Simulation summary

[HISS] ScCuAl2 [P4/mmm]: K0 = 93 GPa
[hybrid DFT (HSE06)] CdAlSbS [R3m]: computed energy gap = 1.0 eV
[PET-MAD-S 1.6 (machine-learned potential)] orthorhombic In4NP3 [Amm2]: cell volume per atom = 23 Å^3/atom
[PET-MAD-S 1.6+D3(BJ) (machine-learned potential)] trigonal Bi4As2S3 [P-3m1]: cell volume per atom = 26 Å^3/atom